Computed values

Crystal	Space group	Case	Functional	Remark	Result
SrCa3O4	Pm-3m	Bi substituting for Sr, 1 in 4	MS-PBEl	doubtful: the moment doesn't fit the electron count, so bands are partly filled on this k-mesh	net spin magnetization integrated over the cell 0.778 μB; highest spin magnetic moment among all atomic sites 0.024 μB
ZrMnGe2	P4/nmm	-	PET-OMat-S (machine-learned potential)	-	elastic constant C44 91.66 GPa; Poisson's ratio (Voigt–Reuss–Hill average) 0.231; polycrystalline longitudinal sound velocity 5.426 km/s; transverse wave speed cT in a polycrystalline solid 3.209 km/s; Debye characteristic temperature from elastic data 413.4 K
Sr4RuFe3O12	P4/mmm	neutral O interstitial, 40-atom cell	optPBE-vdW	doubtful	highest spin magnetic moment among all atomic sites 3.203 μB
Ti4NiPt	P4/mmm	-	PET-OMat-S (machine-learned potential)	-	volume per atom 15 A^3/atom
TaRhCu4	F-43m	Ir substituting for Rh, 1 in 4	r²SCAN-L	-	density of states N(E) averaged over approximately EF ± 0.4 eV 0.394 states/eV per atom
BiAsSe3	R3m	-	optB88-vdW	-	volume per atom 26 A^3/atom
Sr2NiH5	I4mm	neutral Sr self-interstitial (Sr_i), relative to the pure elements, supercell of 32 atoms	r2SCAN meta-GGA	doubtful: the cells may be in different spin or electronic states, so their differences needn't come from the stated change	defect formation enthalpy ΔHf 2.3 eV
R-Nb2O5	C2/m	P atom occupying an O lattice site (P_O) (next to 3 Nb), substituted fraction x = 1/30	DFT-LDA	-	net spin magnetization integrated over the cell 1.001 μB; highest spin magnetic moment among all atomic sites 0.344 μB
Hf4PtSe6Te4	P3m1	-	r²SCAN+rVV10	-	density of states N(E) averaged over approximately EF ± 0.4 eV 0.160 states/eV per atom
Hf2TiNi	P4/mmm	-	OFR2	-	density of states N(E) averaged over approximately EF ± 0.4 eV 1.109 states/eV per atom
TiVSi4	C2/m	neutral vacant Si site (Va_Si) (next to 4 Si, 1 Ti and 3 V), 36-atom host supercell	DFT-LDA	-	density of states N(E) averaged over approximately EF ± 0.4 eV 0.404 states/eV per atom
ordered TiTa0.5Nb0.5C2	R-3m	neutral vacant Ti site (Va_Ti), relative to the pure elements, supercell of 32 atoms	DFT (PBEsol)	-	defect formation enthalpy ΔHf 7.1 eV
(1 0 0)-oriented Hf2Zn surface	I4/mmm	t_film = 8.0 Å	r²SCAN+SOC	-	electron work function 3.6 eV
(1 0 0)-oriented Ni5Cu6 surface	C2/m	t_film = 12.2 Å	r²SCAN+rVV10	-	electron work function 4.7 eV
CoNi6Cu	P4/mmm	-	r2SCAN meta-GGA	-	length of lattice vector a 3.492 Å; unit-cell parameter c 6.978 Å
LaPdGeP	P4/nmm	neutral P vacancy, 32-atom cell	rMS-RPBEl	-	density of states N(E) averaged over approximately EF ± 0.4 eV 0.505 states/eV per atom
(1 1 0)-oriented TaCu5 surface	P4/mmm	t_film = 5.7 Å	r2SCAN meta-GGA	-	nearest-neighbor distance averaged over all atoms 2.476 Å; vertical distance between the film's topmost and bottommost nuclei 3.763 Å; separation of the closest pair of atoms 2.426 Å
Ba8Mg	I4/mmm	neutral Ba vacancy (next to 12 Ba and 2 Mg), 27-atom cell, Mg-rich	r2SCAN meta-GGA	-	defect formation enthalpy ΔHf 1.1 eV
WMoS2Se2	P2/m	sheet, 1 layer	vdW-DF2	doubtful	electron affinity χ 4.4 eV
TiTaGe	I4/mmm	-	PET-OMat-S (machine-learned potential)	-	lowest zone-center optical phonon frequency (negative if imaginary) 99.87 cm⁻¹
(1 0 0)-oriented Mg3Hf2TaN6 surface	C2/m	t_film = 6.6 Å	r²SCAN+SOC	-	density of states N(E) averaged over approximately EF ± 0.2 eV 0.205 states/eV per atom
Cu8Hg4Sn4Te15I	Cm	-	r2SCAN meta-GGA	-	length of lattice vector a 26.43 Å; cell length b 8.860 Å; unit-cell parameter c 8.880 Å
Sc2Pd3Sn2	R3m	-	PET-OMat-S (machine-learned potential)	-	elastic constant C44 25.08 GPa; Poisson's ratio (Voigt–Reuss–Hill average) 0.407; polycrystalline longitudinal sound velocity 4.067 km/s; transverse wave speed cT in a polycrystalline solid 1.610 km/s; Debye characteristic temperature from elastic data 201.2 K
(0 1 0)-oriented Ca3Zn2Si4 surface	C2/m	t_film = 8.2 Å	HSE12s	-	density of states N(E) averaged over approximately EF ± 0.2 eV 0.310 states/eV per atom
Ba3Cr2O8	R-3m	Sr atom occupying a Ba lattice site (Sr_Ba) (10-fold site), substituted fraction x = 1/6	DFT (PBEsol)	-	length of lattice vector a 5.662 Å; unit-cell parameter c 21.00 Å; average bond length at the dopant site (10 nearest neighbors) 2.784 Å; ΔV_atom/V_atom -1.771 %
Ni2In2Bi	P3m1	Si atom occupying a Bi lattice site (Si_Bi), substituted fraction x = 1/6	HSE06 hybrid DFT	doubtful: it includes the strain energy of another functional's geometry	substitutional energy -0.5 eV
MgZrRhNi	F-43m	neutral Zr on the Mg site (Zr_Mg), relative to the pure elements, supercell of 32 atoms	DFT (PBEsol)	-	defect formation enthalpy ΔHf -0.2 eV
TiOCl	Pmmn	freestanding sheet, 1 ML	r²SCAN+D3(BJ)	-	density of states N(E) averaged over approximately EF ± 0.2 eV 0.530 states/eV per atom
Pt3Cu4Al	R3m	Mn atom occupying a Cu lattice site (Mn_Cu) (site 4 of 4), 25% Mn substitution	rMS-RPBEl	-	density of states N(E) averaged over approximately EF ± 0.4 eV 0.584 states/eV per atom; electron spin polarization in an energy window around EF -0.43 %; net spin magnetization integrated over the cell 4.053 μB; highest spin magnetic moment among all atomic sites 3.680 μB
(11-20)-oriented ordered In0.2Ga0.2Al0.6Sb surface	R3m	t_film = 4.4 Å	r2SCAN meta-GGA	-	specific surface energy 0.5 J m-2
Sb4STe5	-	As substituting for Te (site 3 of 3) in a sheet, 1 in 10	HISS	doubtful	net spin magnetization integrated over the cell 0.500 μB; highest spin magnetic moment among all atomic sites 0.139 μB
(1 0 0)-oriented LaScP surface	I4/mmm	t_film = 6.3 Å	r²SCAN+SOC	-	electron work function 3.0 eV